We ran transition-state theory on RPBE with r²SCAN+rVV10's prefactor on a single Cu adatom at an A-type step on Cu(111) with Sb in every other edge site (remark: the same calculation in r2SCAN+rVV10 missed its lab check on barriers; the adatom is metastable, as it's lower once it enters or rearranges the surface; the added element's arrangement is assumed; only a scale, as the barrier is under 3 kT) and found that its k_terrace per path for hopping (T = 100 °C) is 1.4e+11 s⁻¹, its k_terrace per path for hopping (T = 250 °C) is 2.9e+11 s⁻¹ and its k_terrace per path for hopping (T = 400 °C) is 4.5e+11 s⁻¹. When a single Rh adatom at an A-type step on Rh(111) with Co in every other edge site is calculated with transition-state theory on PBEsol (remark: the same calculation in r2SCAN+rVV10 missed its lab check on barriers; the added element's arrangement is assumed), the k_terrace per path for hopping (T = 25 °C) is 5.3e+08 s⁻¹, the k_terrace per path for hopping (T = 100 °C) is 2.8e+09 s⁻¹, the k_terrace per path for hopping (T = 250 °C) is 2e+10 s⁻¹ and the k_terrace per path for hopping (T = 400 °C) is 5.7e+10 s⁻¹. We ran transition-state theory on PBEsol on Ru/Ru(0001), single adatom at a B-type step (remark: the same calculation in r2SCAN+rVV10 missed its lab check on barriers; functionals disagree on its spin) and found that its k_terrace per path for hopping (T = 25 °C) is 83 s⁻¹, its k_terrace per path for hopping (T = 100 °C) is 11000 s⁻¹, its k_terrace per path for hopping (T = 250 °C) is 3.1e+06 s⁻¹ and its k_terrace per path for hopping (T = 400 °C) is 6.9e+07 s⁻¹. We ran transition-state theory on RPBE on a lone Ni adatom at an A-type step edge on the Ni(111) surface (remark: the same calculation in r2SCAN+rVV10 missed its lab check on barriers; only a scale, as the barrier is under 3 kT) and found that its k_terrace per path for hopping (T = 100 °C) is 1.2e+11 s⁻¹, its k_terrace per path for hopping (T = 250 °C) is 2.7e+11 s⁻¹ and its k_terrace per path for hopping (T = 400 °C) is 4.4e+11 s⁻¹. We ran transition-state theory on RPBE with r²SCAN+rVV10's prefactor on a single Mo adatom at a B step (with a triangular microfacet) of Au(111) (remark: the same calculation in r2SCAN+rVV10 missed its lab check on barriers; the adatom is metastable, as it's lower once it enters or rearranges the surface) and found that its k_terrace per path for hopping (T = 25 °C) is 2.2e+10 s⁻¹ and its k_terrace per path for hopping (T = 100 °C) is 4.9e+10 s⁻¹. When a single Cu adatom at a close-packed step of W(110) is calculated with transition-state theory on r²SCAN+rVV10 (remark: this method missed its lab check on barriers; the slab's magnetism may be an artefact), the k_terrace per path for hopping (T = 25 °C) is 5.4e+06 s⁻¹, the k_terrace per path for hopping (T = 100 °C) is 6.4e+07 s⁻¹, the k_terrace per path for hopping (T = 250 °C) is 1.1e+09 s⁻¹ and the k_terrace per path for hopping (T = 400 °C) is 5.2e+09 s⁻¹. When a single Ir adatom at an A step (with a square microfacet), with Co in every second site of its edge, of Ir(111) is calculated with transition-state theory on PBEsol (remark: the same calculation in r2SCAN+rVV10 missed its lab check on barriers; the adatom is metastable, as it's lower once it enters or rearranges the surface; the added element's arrangement is assumed), the k_terrace per path for hopping (T = 25 °C) is 28000 s⁻¹, the k_terrace per path for hopping (T = 100 °C) is 1.1e+06 s⁻¹, the k_terrace per path for hopping (T = 250 °C) is 7.6e+07 s⁻¹ and the k_terrace per path for hopping (T = 400 °C) is 7.8e+08 s⁻¹. We ran transition-state theory on r²SCAN+rVV10 on the isolated Ru adatom on Ag(111) at an A step (square microfacet) (remark: this method missed its lab check on barriers; the adatom is metastable, as it's lower once it enters or rearranges the surface; only a scale, as the barrier is under 3 kT) and found that its k_terrace per path for hopping (T = 25 °C) is 2.4e+11 s⁻¹, its k_terrace per path for hopping (T = 100 °C) is 3.2e+11 s⁻¹, its k_terrace per path for hopping (T = 250 °C) is 4.5e+11 s⁻¹ and its k_terrace per path for hopping (T = 400 °C) is 5.4e+11 s⁻¹. We ran transition-state theory on PBEsol on the isolated Al adatom on Pt(111) at an A step (square microfacet) (remark: the same calculation in r2SCAN+rVV10 missed its lab check on barriers) and found that its k_terrace per path for hopping (T = 25 °C) is 4.4e+08 s⁻¹, its k_terrace per path for hopping (T = 100 °C) is 2.8e+09 s⁻¹, its k_terrace per path for hopping (T = 250 °C) is 2.3e+10 s⁻¹ and its k_terrace per path for hopping (T = 400 °C) is 7.5e+10 s⁻¹. When an isolated Ir adatom at a close-packed step edge of Mo(110) is calculated with transition-state theory on RPBE with r²SCAN+rVV10's prefactor (remark: the same calculation in r2SCAN+rVV10 missed its lab check on barriers), the k_terrace per path for hopping (T = 25 °C) is 0.051 s⁻¹, the k_terrace per path for hopping (T = 100 °C) is 25 s⁻¹, the k_terrace per path for hopping (T = 250 °C) is 29000 s⁻¹ and the k_terrace per path for hopping (T = 400 °C) is 1.4e+06 s⁻¹.